Task: estimate the r2SCAN+rVV10 result for the reaction Hf* + F* + H2(g) → HfH* + HF(g) at a top Hf atom (originally bonded to 6 F; already out on the surface, 6.3 Å from its lattice site) on fluorinated monoclinic HfO₂(-111) surface at a F coverage of 18.3 nm⁻² (with surface reconstruction, 1.31 nm² surface cell) (remark: not checked against measurements; the surface has many rebuilt forms, and lower ones may exist; the surface is metastable, as it has a lower form).
Answer: reaction energy of the ligand's uptake 2.26 eV

Task: estimate the HSE06-D3(BJ)//r2SCAN+rVV10 result for the reaction La* + Cl* + Htfac(g) → La(tfac)* + HCl(g) (tfac = trifluoroacetylacetonate) at a top La atom (originally bonded to 8 Cl) on (10-10) surface of LaCl₃ (simulation cell with a 1.96 nm² cross-section parallel to the surface) (remark: not checked against measurements).
Answer: reaction energy of the ligand's uptake -0.16 eV